DFT results

According to LDA, HfZr2O6 (Immm) (at p = 2.5 GPa) has a lattice parameter a of 3.537 Å, a b of 5.003 Å, a lattice constant c of 10.61 Å, a ρ of 8.081 g/cm3, an average nearest-neighbor distance ⟨d_NN⟩ of 2.158 Å and a minimum distance from Hf to its nearest neighbors of 2.153 Å.